We ran GGA-PBE on Mg2GeO4 (magnesium orthogermanate) (space group P-3m1) (biaxial ε∥ = -0.5%, (0001) plane) and found that its ΔE vs. the undeformed cell is 0.497 meV per atom and its mean in-plane normal stress in the tension-positive convention is -1.085 GPa. When ordered In0.75Al0.25N (space group Pm) ([100] axis strained uniaxially by +2%) is calculated with GGA-PBEsol, the ΔE vs. the undeformed cell is 3.732 meV per atom and the axial stress under uniaxial loading (tensile positive) is 4.401 GPa. When ordered Cd0.5Zn0.5S (space group P-4m2) (biaxial ε∥ = +0.5%, (110) plane) is calculated with SevenNet-l3i5 (machine-learned potential), the ΔE vs. the undeformed cell is 0.209 meV per atom and the mean in-plane normal stress in the tension-positive convention is 0.289 GPa. We ran PET-MAD-S 1.6 (machine-learned potential) on ordered W0.5Mo0.5 (space group Imma) (uniaxial [010] strain of +2.4%, laterally clamped) and found that its ΔE vs. the undeformed cell is 10.06 meV per atom and its axial stress under uniaxial loading (tensile positive) is 8.315 GPa.